Compound	Symmetry	System	Method	Remark	Result	measured
CuI(110)	-	reaction Cu* + I* + PMe3(g) → Cu vacancy + CuI(PMe3)(g) at a top Cu atom (originally bonded to 3 I), 1.52 nm² cell	r2SCAN+rVV10	not checked against measurements; includes a rearrangement of the surface; the vacancy's form may be peculiar to r2SCAN+rVV10	ΔE_rxn per atom removed (overall reaction) 1.24 eV	-
electron-impact ionization of the gaseous tetrahydrofuran adduct of W(CO)5 yielding the THF cation, neutral W(CO)5 and 2 electrons	-	thf: tetrahydrofuran	ωB97M-V//ωB97X-D3(BJ)	not checked against measurements	thermodynamic threshold energy at 0 K 10.49 eV	-
near-interfacial H_i defect in the SiO2-on-4H-SiC(1-100) structure	-	1.8 Å into the 4H-SiC from interface 2, bonded to 1 Si at charge +1, bonded to 1 Si at charge -1	hybrid DFT (HSE06)	one site in one model; involves a charge that breaks a bond of the interface's own; the defect moves or rebonds away from this site; this method missed its lab check	C-13 Fermi-contact coupling constant of the atom with the highest spin density, charge state 0 69.3 MHz	-
gallium vacancy near the interface of SiO2 with the two polar faces of Al0.25Ga0.75N	-	3.2 Å into the Al0.25Ga0.75N from interface 1, the metal face, (0001), of Al0.25Ga0.75N against SiO2, at a site bonded to 4 N	DFT (r2SCAN)	one site in one model; not converged with the cell's size; the same calculation in HSE06 missed its lab check	(-2/-3) charge transition level above the VBM of Al0.25Ga0.75N 2.35 eV	-
monoclinic hafnium dioxide	P21/c	nearest-neighbor Sc_Hf–C_O pair, charge +3, on the O site with 3 Hf at 2.04 to 2.14 Å, atom: C with 2 O at 1.33 to 1.36 Å, 2 Hf at 2.34 to 2.62 Å and 1 Sc at 2.39 Å, part of the defect	r2SCAN ΔSCF	such values missed their lab check; less sure, as charge may have moved towards the hole	C 1s BE shift referenced to the C_i defect with charge +4 -3.14 eV; C 1s XPS shift due to final-state effects (referenced to interstitial carbon in the +4 charge state) -0.54 eV	-
amorphous-phase Si2N2O	-	reaction Si-N + HCl → Si-Cl + H-N of one molecule with one Si-N bond, at one 1.73 Å bond picked for a low transition state, with the attacked Si bonded to 1 O and 3 N, and the leaving N to 3 Si at angles of 93° and 156° to the bond	r2SCAN+rVV10	a learned potential made the glass; rough, as the saddle's unstable mode wasn't resolved; the attacked bond doesn't fully break; a higher saddle may lie on the way	ΔE_ZPE at the TS (vs. free gas + empty glass) 0.08 eV	-
bare (010) β-Ga2O3	-	surface Ga atom (bonded to 3 O, and to O of the adsorbate; 0.2 Å below the adsorbate-free surface's top heavy atom) beside intact adsorbed MoO2Cl2, coverage 0.73 per nm²	r2SCAN ΔSCF on r2SCAN+rVV10 geometries	its lab check passed, but had no case like this; the surface is metastable, as it has a lower form; at best metastable, as a reacted form is lower	ΔEB(Ga 2p3/2) relative to the substrate line -0.39 eV; ΔBE_initial(Ga 2p3/2) vs. substrate peak -0.35 eV; final-state contribution to the Ga 2p3/2 core-level shift relative to the substrate peak -0.04 eV	-
ordered Mg0.5Zn0.5Se	P-4m2	Pt_Zn defect, an ordered alloy	r2SCAN+rVV10	-	platinum Bader net charge at a total defect charge of +2 0.17 e; platinum Bader net charge at a total defect charge of 0 0.09 e; platinum Bader net charge at a total defect charge of -1 -0.21 e; platinum Bader net charge at a total defect charge of -2 -0.70 e	-
bare GaN(10-10)	-	C atom (in CH3Ga; bonded to 3 H and Ga) of reacted GaMe3 (split into CH3Ga (on Ga and N) and 2 × CH3 (on Ga)), coverage 1.01 per nm²	r2SCAN on r2SCAN+rVV10 geometries	other products may be lower	C Bader charge (ground state) -0.41 e; final-state partial charge on C from Bader analysis, including the charge of the core hole -1.22 e; change in adsorbate Bader electron population from the ground state to the core-hole state (overestimates electron transfer) 0.35	-
isolated Zn adatom on Ir(111)	-	-	r2SCAN+rVV10	this method missed its lab check on barriers	hopping barrier along the easiest diffusion direction 0.143 eV	-
SiOₓ (amorphous, x = 1.75, cell formula Si40O70)	-	reaction Si-Si + HBr → Si-Br + H-Si of one molecule with one Si-Si bond, at one 2.37 Å bond picked for a low transition state, with the attacked Si bonded to 3 O and 1 Si, and the leaving Si to 3 O and 1 Si at angles of 107°, 110° and 112° to the bond	r2SCAN+rVV10	this method missed its lab check on reaction energies; the glass is a bond-switching model	energy change on reaction, starting from the free gas and the gas-free glass (negative when favoured) -0.91 eV	-
bare Ru(10-10)	-	ordered monolayer of the carboxylic acid C5H10O2 (R-COOH → RCOO* + ½ H2, R = butyl)	BEEF-vdW on rev-vdW-DF2 geometries	not checked against measurements; a small difference, which magnifies errors	ΔE per added molecule (3.49 → 4.36 molecules/nm², ΔE < 0 favorable) -2.3 eV	-
a-HfO2/a-Al2O3 stack	-	interstitial H (charge +1; 1.9 Å into the amorphous HfO2 from the interface; nearest its centre are H at 0.0 Å, O at 1.0 Å and O at 1.9 Å) in a stack	PBEsol on HSE06 geometries	atoms' shifts narrowly missed their lab check; one small model of the interface; includes a wider rearrangement of the stack	initial-state O 1s core-level shift (CLS) in binding energy due to the defect for a single atom at 2.8 Å from its centre (higher in value of 2 inequivalent sites there) -0.04 eV; initial-state O 1s BE shift due to the defect for the atom with the lower of 2 distinct values 3.0 Å from its center 0.15 eV; initial-state O 1s core-level shift (CLS) in binding energy due to the defect for a single atom at 3.0 Å from its centre (higher in value of 2 inequivalent sites there) 0.35 eV; initial-state shift in the 4f binding energy of one hafnium atom caused by the defect centered 3.1 Å away 0.17 eV; initial-state shift in the 1s binding energy of one oxygen atom caused by the defect centered 3.3 Å away 0.00 eV; initial-state shift in the 2p binding energy of one aluminum atom caused by the defect centered 3.3 Å away -0.08 eV	-
hydroxylated (101) face of α-cristobalite SiO2 with 4.9 OH nm⁻² present as single silanols	-	band of the O-H stretch of weakly hydrogen-bonded OH bonded to Si (the highest in wavenumber of 3 such; one mode per cell) at the reacting site after the step Hf-O-H* + HfCl4 → Hf-O-HfCl3* + HCl (earlier: HfCl4 binds at O-H and loses Cl as HCl, then H2O replaces the grafted group's Cl with OH, releasing HCl (three times)), 1.6 nm² cell	rev-vdW-DF2	such values missed their lab check in r2SCAN+rVV10; the product may have lower forms	harm. freq. 3600 cm⁻¹	-
adsorbed SiH2I2 on the silicon-terminated (111) surface of C54-phase TiSi2 already bearing 5.9 iodine adatoms per square nanometer	-	1.36 nm² cell	rev-vdW-DF2	the layer has a lower arrangement that the search missed	I-Si bond length of the adsorbed species 2.46 Å; Si-H bond length of the adsorbed species 1.49 Å	-
hydroxylated rutile SnO2(110), with 4.7 terminal OH and 4.7 bridging OH per nm²	-	ordered monolayer of the aminosilane C16H37NSi (O-H* + R-SiMe2(NMe2) → O-SiMe2R* + HNMe2, R = dodecyl), 2.33 molecules per nm², 1 per cell	BEEF-vdW on rev-vdW-DF2 geometries	this kind of calculation missed its lab check; sensitive to the slab's thickness; such changes were mostly too negative	ΔΦ (vacuum level shift, no band bending) -0.14 eV	-
bare a-InGaZnO4	-	reaction TiCl4 → TiCl3* + Cl* (dissociative adsorption), 1.16 nm² cell	rev-vdW-DF2//r2SCAN+rVV10	r2SCAN+rVV10 missed its lab check on barriers; a lower path may exist; one patch of a glass that a learned potential made	intrinsic activation energy (adsorbed state to transition state) 0.34 eV; ΔETS (vs. separated reactants) -2.31 eV; reverse activation barrier Ea,r 0.33 eV	-
the reaction Rh(EtCp)* → Rh(cyclo[C(CHCH3)CHCHCHCH])* + H* on Rh(100)	-	-	harmonic transition-state theory on optB88-vdW//rev-vdW-DF2	the same calculation in rev-vdW-DF2 missed its lab check on barriers	log10 kf(200 °C) in s⁻¹ 5.4; log10 kf(300 °C) in s⁻¹ 6.7; log10 kf(400 °C) in s⁻¹ 7.7	-
gallium(III) arsenide	-	nearest-neighbor Te_As–As_Ga pair, charge 0, spin 1/2, about C3v symmetry, nucleus: Te with 3 Ga at 2.63 Å, part of the defect, 3.43 Å from the atom with the most spin	r2SCAN on HSE06 geometries	-	net spin within the atom's Voronoi cell 0.022 electrons	-
a single Ag adatom on W(110) under 1.5% of biaxial tension	-	-	transition-state theory on PBEsol	not checked against measurements; the prefactor is assumed, and may be tenfold off	hop frequency per pathway in the easiest direction at 25 °C 9e+08 s⁻¹; hop frequency per pathway in the easiest direction at 100 °C 6.7e+09 s⁻¹; hop frequency per pathway in the easiest direction at 250 °C 7.1e+10 s⁻¹; hop frequency per pathway in the easiest direction at 400 °C 2.8e+11 s⁻¹	-
initially bare Cu(100), after adsorbing 7.9 F per nm²	-	reaction F(g) → F(surface), 1.01 nm² cell	RPBE//r2SCAN+rVV10	r2SCAN+rVV10 missed its lab check	mean ΔE_rxn from zero up to this coverage -3.55 eV	-
aluminium nitride	-	Mn_Al defect, net spin 4 μB at charge 0 and 5 μB at charge -1	HISS	this method missed its lab check	E(0/1-) - E_VBM 2.49 eV; E_CBM - E(0/1-) 4.13 eV	AlN (P63mc): defect level above the valence band 2.6 eV (for Mn, deep acceptor, photoionization absorption bands)
a free-standing (001) film of 6 cation layers cut from antipolar orthorhombic (Pbca) Hf0.5Zr0.5O2	-	indexed on a 10.0 × 5.2 × 5.1 Å cell, Hf and Zr in alternate planes, bare, doped with 1 Sr for Hf and 1 O vacancy per 53 Å² cell, dopants in the outermost cation layer	r2SCAN+rVV10	this method missed its lab check; the doped film is only metastable with the dopants in the middle; includes a rearrangement of a face with the dopants in the middle	E_seg (vs. film center, < 0 favorable) -2.432 eV per Sr	-
diamond cubic Si	Fd-3m	In on Si's site next to S on Si's site, charge 0, spin 1/2, about C3v symmetry, nucleus: Si with 4 Si at 2.35 to 2.36 Å, 5.86 Å from the atom with the most spin, mean of 3 alike	hybrid DFT (HSE06)	probably depends on the cell's size; the isotropic part lacks core polarization	isotropic hyperfine constant a(²⁹Si) -16.4 MHz; ²⁹Si anisotropic hyperfine parameter b (with A∥ = a + 2b) -0.29 MHz	-